Calculated properties

Within DFT-PBEsol, CsK₂H₆N₃ (No. 8) (remark: doubtful: the cell and its end members may not have kept one structure) is found to have an energy of mixing ΔE_mix (reference states: CsH₂N and KH₂N, both in space group Cm) of 2.879 meV atom⁻¹.